{"compound": "rhombohedral YInSe₂", "space_group": "R3̄m", "method": "r2SCAN+rVV10", "formation energy from the elements [eV atom⁻¹]": -1.5}
{"compound": "tetragonal TaMo₃", "space_group": "P4/mmm", "method": "DFT-r2SCAN", "formation energy from the elements [eV atom⁻¹]": -0.1}
{"compound": "KTi3Te6", "space_group": "P-31m", "method": "r2SCAN+rVV10", "formation energy from the elements [eV atom⁻¹]": -0.9}
{"compound": "Pb2Fe2Si2O9", "space_group": "Pbcn", "method": "r2SCAN+U", "formation energy from the elements [eV atom⁻¹]": -2.2}